Task: estimate the SevenNet-0 (machine-learned potential) result for Al3InZn2O8 [R-3m, No. 166].
Answer: lowest ω_opt(Γ) (< 0 if imaginary) 123.6 cm^-1

Task: estimate the DFT (PBEsol) result for 4H-copper.
Answer: lowest ω_opt(Γ) (< 0 if imaginary) 80.62 cm^-1

Q: What does MACE-MPA-0 (machine-learned potential) give for ZnCdMg2Se4 [P4mm, No. 99]?
A: The lowest ω_opt(Γ) (< 0 if imaginary) is -47.86 cm^-1.

Q: What does DFT (PBEsol) give for TlAgI2 [P4/mmm]?
A: The lowest ω_opt(Γ) (< 0 if imaginary) is -40.82 cm^-1.

Q: What does DFT (PBE) give for ZnSnO2 [P3m1, No. 156]?
A: The lowest ω_opt(Γ) (< 0 if imaginary) is 53.23 cm^-1.

Q: What does DFT (PBE) give for FeSi-type ruthenium monosilicide [P2_13, No. 198]?
A: The lowest ω_opt(Γ) (< 0 if imaginary) is 158.1 cm^-1.

Task: estimate the DFT (PBE) result for tetragonal lead(II) titanate [P4mm, No. 99] (+0.8% biaxial strain in the (001) plane) (remark: doubtful: it relaxed to a cell whose proportions differ from the given one's by over 8%).
Answer: lowest ω_opt(Γ) (< 0 if imaginary) 96.71 cm^-1

Task: estimate the MACE-MPA-0 (machine-learned potential) result for NiScO3 [P4mm, No. 99] (remark: doubtful: it relaxed to a cell whose proportions differ from the given one's by over 8%).
Answer: lowest ω_opt(Γ) (< 0 if imaginary) -128.7 cm^-1

Task: estimate the SevenNet-l3i5 (machine-learned potential) result for NiLiO6Br [P312, No. 149].
Answer: lowest ω_opt(Γ) (< 0 if imaginary) 78.95 cm^-1

Q: What does WC give for HfTeF2 [P4/mmm, No. 123]?
A: The lowest ω_opt(Γ) (< 0 if imaginary) is -89.60 cm^-1.

Task: estimate the DFT (PBEsol) result for Cd2AsCl [R3m, No. 160] (+2.4% biaxial strain in the (0001) plane).
Answer: lowest ω_opt(Γ) (< 0 if imaginary) 23.10 cm^-1

Q: What does DFT (PBEsol) give for caesium magnesium bromide [P6_3/mmc, No. 194]?
A: The lowest ω_opt(Γ) (< 0 if imaginary) is 29.65 cm^-1, the mean electronic dielectric constant ε_∞ is 3.212, the long-wavelength refractive index n_∞ averaged over polarisation directions is 1.792 and the optical birefringence (extraordinary minus ordinary) is 0.013.

Q: What does rigid-ion Morse (force field) give for scandium orthoaluminate [R3c, No. 161]?
A: The lowest ω_opt(Γ) (< 0 if imaginary) is 216.0 cm^-1.

Task: estimate the vdW-DF-cx result for bismuth vanadium tetraoxide [Cmmm, No. 65].
Answer: lowest ω_opt(Γ) (< 0 if imaginary) -420.0 cm^-1

Task: estimate the PET-MAD-S 1.6 (machine-learned potential) result for TiSnBa2Se6 [Pmm2, No. 25].
Answer: lowest ω_opt(Γ) (< 0 if imaginary) -55.13 cm^-1

Task: estimate the SevenNet-l3i5 (machine-learned potential) result for PbCaFe2O6 [P4/mmm].
Answer: lowest ω_opt(Γ) (< 0 if imaginary) -86.68 cm^-1

Task: estimate the DFT (PBE) result for YLuO3 [R32].
Answer: lowest ω_opt(Γ) (< 0 if imaginary) 125.1 cm^-1

Task: estimate the CHGNet 0.3.0+D3(BJ) (machine-learned potential) result for rhombohedral barium metatitanate (-0.8% biaxial strain in the (10-10) plane).
Answer: lowest ω_opt(Γ) (< 0 if imaginary) 85.35 cm^-1

Q: What does DFT-LDA give for a two-dimensional (2D) nanosheet of MoWS4?
A: The lowest ω_opt(Γ) (< 0 if imaginary) is 145.9 cm^-1.

Task: estimate the RPBE+D3 result for wurtzite aluminium antimonide (-0.75% uniaxial strain along [0001]).
Answer: lowest ω_opt(Γ) (< 0 if imaginary) 45.50 cm^-1

Q: What does PBE+D3 give for BC2N [Pmm2, No. 25] (+4.5% uniaxial strain along [010])?
A: The lowest ω_opt(Γ) (< 0 if imaginary) is 533.2 cm^-1 and the mean electronic dielectric constant ε_∞ is 6.072.

Q: What does SevenNet-0 (machine-learned potential) give for Ca2OTe [R-3m]?
A: The lowest ω_opt(Γ) (< 0 if imaginary) is 74.88 cm^-1.

Q: What does MACE-MPA-0 (machine-learned potential) give for As3InO4Se2 [Amm2, No. 38]?
A: The lowest ω_opt(Γ) (< 0 if imaginary) is -132.5 cm^-1.

Task: estimate the SevenNet-0+D3(BJ) (machine-learned potential) result for Ca2NF [P-3m1].
Answer: lowest ω_opt(Γ) (< 0 if imaginary) 47.93 cm^-1